First-principles data

Within r2SCAN on r2SCAN+rVV10 geometries, a C atom (in a molecule with no bond to the surface; bonded to 3 H and N; one of 6 alike) of intact adsorbed SiH(NMe2)3 on β-Si3N4 (0001) with surface densities of 6.0 nm⁻² for NH2 and 6.0 nm⁻² for NH (coverage 0.67 × 10¹⁴ cm⁻²) is found to have a Bader charge of C (ground state) of 0.44 e, a Bader charge of C (with the core hole, counting its charge) of -0.77 e, an adsorbate's gain of Bader electrons with the core hole (which overstates the charge transfer) of 0.07 and a range of the initial-state C 1s shifts over the like atoms (highest less lowest) of 0.26 eV.
A C atom (in C2H5O; bonded to 2 H, O and C) of reacted Si(OEt)4 (split into C6H15O3Si (on Hf and O) and C2H5O (on Hf)) on F-terminated monoclinic HfO2(001) (7.6 bridging F/nm²) (coverage 0.95 × 10¹⁴ cm⁻²) was studied in r2SCAN on r2SCAN+rVV10 geometries (remark: one of several forms of this termination; the surface is metastable, as it has a lower form; other products may be lower), where its Bader charge of C (ground state) equals 0.56 e, its Bader charge of C (with the core hole, counting its charge) equals -0.52 e and its adsorbate's gain of Bader electrons with the core hole (which overstates the charge transfer) equals 0.19.
Within r2SCAN on r2SCAN+rVV10 geometries, a C atom (in a molecule with no bond to the surface; bonded to H, 2 C and Co; one of 5 alike) of intact adsorbed CoCp(CO)2 on hydroxylated α-Al2O3(0001) slab carrying 15.3 bridging OH groups per square nanometer of surface (coverage 0.73 × 10¹⁴ cm⁻²) is found to have a Bader charge of C (ground state) of 0.01 e, a Bader charge of C (with the core hole, counting its charge) of -1.25 e, an adsorbate's gain of Bader electrons with the core hole (which overstates the charge transfer) of 0.07 and a range of the initial-state C 1s shifts over the like atoms (highest less lowest) of 0.40 eV.
Within r2SCAN on r2SCAN+rVV10 geometries, a C atom (bonded to 3 H and N) of intact adsorbed MeNH2 on clean C54-TiSi2(001) (coverage 0.64 × 10¹⁴ cm⁻²) (remark: the thin slab distorts; the surface is metastable, as it has a lower form) is found to have a Bader charge of C (ground state) of 0.30 e, a Bader charge of C (with the core hole, counting its charge) of -0.82 e and an adsorbate's gain of Bader electrons with the core hole (which overstates the charge transfer) of 0.40.
A C atom (in C2H6N; bonded to 3 H and N; one of 2 alike) of reacted Hf(NMe2)4 (split into C6H18HfN3 (on O and Ti) and C2H6N (on Ti)) on bare (110)-oriented surface of rutile-structured TiO2 (coverage 0.87 × 10¹⁴ cm⁻²) was studied in r2SCAN on r2SCAN+rVV10 geometries (remark: other products may be lower), where its Bader charge of C (ground state) equals 0.33 e, its Bader charge of C (with the core hole, counting its charge) equals -0.73 e, its adsorbate's gain of Bader electrons with the core hole (which overstates the charge transfer) equals 0.25 and its range of the initial-state C 1s shifts over the like atoms (highest less lowest) equals 0.08 eV.
Within r2SCAN on r2SCAN+rVV10 geometries, a C atom (bonded to H and 2 C) of intact adsorbed acetylacetone (enol) on p(2×2) asymmetric-dimer phase of clean Si0.5Ge0.5(100) (coverage 0.82 × 10¹⁴ cm⁻²) (remark: one random arrangement of the alloy) is found to have a Bader charge of C (ground state) of 0.06 e, a Bader charge of C (with the core hole, counting its charge) of -1.22 e and an adsorbate's gain of Bader electrons with the core hole (which overstates the charge transfer) of 0.31.
A C atom (bonded to 2 C and 2 Co) of intact adsorbed dicobalt hexacarbonyl tert-butylacetylene on bare monoclinic ZrO2(-111) (coverage 0.75 per nm²) was studied in r2SCAN on r2SCAN+rVV10 geometries (remark: at best metastable, as a reacted form is lower), where its Bader charge of C (ground state) equals -0.34 e.
A C atom (bonded to H, 2 C and Co; C-C 1.42 to 1.43 Å, C-Co 2.09 Å; one of 5 alike) of intact adsorbed CoCp2 on adsorbate-free Ru(0001) (coverage 0.99 × 10¹⁴ cm⁻²) was studied in r2SCAN on r2SCAN+rVV10 geometries (remark: may be in another magnetic state; a charge-transfer final state, so the main line may lie higher), where its Bader charge of C (with the core hole, counting its charge) equals -1.25 e and its adsorbate's gain of Bader electrons with the core hole (which overstates the charge transfer) equals 0.92.
Within r2SCAN on r2SCAN+rVV10 geometries, a C atom (in C5H5FeO3; bonded to H, O and 2 C; one of 2 alike) of the adsorbed product of the step O-Fe(C5H5)* + O3 → O-Fe(C5H5O3)* (earlier: FeCp2 binds at O-H and loses Cp as CpH) on α-cristobalite SiO2(101) with 4.9 single silanols per nm² (coverage 0.61 per nm²) (remark: the product may have lower forms; less sure, as electrons probably drifted into a level that the hole pulls down) is found to have a Bader charge of C (with the core hole, counting its charge) of -0.56 e and an adsorbate's gain of Bader electrons with the core hole (which overstates the charge transfer) of 0.13.
A C atom (bonded to H and 2 O) of intact adsorbed HCOOH on clean Cu2O(111) (coverage 0.81 × 10¹⁴ cm⁻²) was studied in r2SCAN on r2SCAN+rVV10 geometries (remark: another termination may be more stable; the surface is metastable, as it has a lower form; partly dissociated, with a bond stretched by over 18%; includes a rearrangement of the slab; less sure, as electrons probably drifted into a level that the hole pulls down), where its Bader charge of C (with the core hole, counting its charge) equals 0.46 e and its adsorbate's gain of Bader electrons with the core hole (which overstates the charge transfer) equals 0.63.
A C atom (in CH3; bonded to 3 H, and to Ga of the surface) of reacted SiHMe3 (split into C2H7Si (on N) and CH3 (on Ga)) on clean GaN(10-10) (coverage 1.01 × 10¹⁴ cm⁻²) was studied in r2SCAN on r2SCAN+rVV10 geometries (remark: other products may be lower), where its Bader charge of C (ground state) equals -0.40 e, its Bader charge of C (with the core hole, counting its charge) equals -1.23 e and its adsorbate's gain of Bader electrons with the core hole (which overstates the charge transfer) equals 0.37.
Cd replacing Si in 4H-silicon carbide (4H phase, q = -2, Si lattice site with 4 Si–C distances of 1.88–1.89 Å) was studied in r²SCAN, where its Bader charge of C (mean over 4 atoms 2.2 Å from the defect's centre) equals -2.56 e and its Bader charge of Si (mean over 12 atoms 3.1 Å from the defect's centre) equals 2.74 e.
A C atom (in CH3; bonded to 3 H, and to 3 Cu of the surface) of the adsorbed product of the step AlMe2(OiPr) → AlMe(OiPr)* + Me* on adsorbate-free Cu(111) (coverage 1.14 × 10¹⁴ cm⁻²) was studied in r2SCAN on r2SCAN+rVV10 geometries (remark: the product may have lower forms), where its Bader charge of C (ground state) equals -0.36 e, its Bader charge of C (with the core hole, counting its charge) equals -1.22 e and its adsorbate's gain of Bader electrons with the core hole (which overstates the charge transfer) equals 0.65.